We ran PBEsol on CdZnCl4 [I-4] (ε_biax = -0.5% in the (100) plane) and found that its volume is 27.6 Å³/atom. When Sn4S3Se4Te [P3m1] is calculated with r²SCAN+D3(BJ), the volume is 24.8 Å³/atom. When In2GaAlS6 [Cm] is calculated with MACE-MPA-0 (machine-learned potential), the shear modulus (Hill average) is 23.14 GPa, the Young's modulus (Hill average) is 60.72 GPa, the Poisson's ratio (Hill average) is 0.312, the longitudinal speed of sound in a polycrystal is 4.619 km/s, the transverse speed of sound in a polycrystal is 2.414 km/s and the elastic Debye temperature is 288.3 K. We ran LAK on Mn2AlNbS6 [R3] and found that its net magnetic moment is 0.73 μB/atom.